Calculated properties

formula	symmetry	case	method	remark	result
ZnCuAs	#186	-4.5% biaxial strain parallel to (11-20)	HSE06 hybrid DFT	doubtful	computed band gap 0.27 eV
Cd3V	#221	-1% strain applied along the [110] axis	r2SCAN meta-GGA	not the ground state	density 8.184 g/cm³; mean distance to the nearest neighbour 3.003 Å; shortest distance from V to its first shell of neighbours 3.003 Å; longest distance from V to its first shell of neighbours 3.039 Å; mean transverse strain 0.363 %
GaSbSe3	#9	-	HSEsol	-	computed smallest direct gap 1.354 eV
Ga2PbNi2	#194	using the Pt2PbGa2 cell parameters	vdW-DF3-opt1	-	density of states within about 0.2 eV of the Fermi level 0.529 states/eV per atom
LiPdV2	#123	-	PET-OMat-S (machine-learned potential)	doubtful: the cell is unstable against strain in DFT	elastic constant C11 112.7 GPa; elastic constant C12 169.5 GPa; elastic constant C13 96.16 GPa; elastic constant C33 178.3 GPa; elastic constant C44 60.05 GPa
MgHg2STe2	#119	+1% biaxial strain parallel to (110)	GGA-PBEsol	-	energy relative to the unstrained cell 0.689 meV/atom; mean in-plane stress, positive in tension 0.362 GPa
Ni2Pd4VTa	#21	-	PBEsol+DMFT	-	largest lasting moment of a d shell in the paramagnet 0.966 μB; largest instantaneous moment of a d shell 2.181 μB; mass enhancement of the quasiparticles 1.695
In3Zr	#139	-	GGA-PBEsol	-	bulk modulus 88 GPa
TiHfSr2O6	#225	under an applied pressure of 10 GPa	r2SCAN meta-GGA	-	volume 12.3 Å³ per atom
ZnCdBe2Se4	#121	-	PET-OMat-S (machine-learned potential)	-	volume 21.7 Å³ per atom
gamma-selenium(IV) oxide	#26	-	HSE06+D3(BJ)	-	computed smallest direct gap 5.262 eV
Ga2Al6N6AsP	Cm	+1% uniaxial strain along [100]	SOGGA	-	energy relative to the unstrained cell 0.952 meV/atom; uniaxial stress, positive in tension 2.440 GPa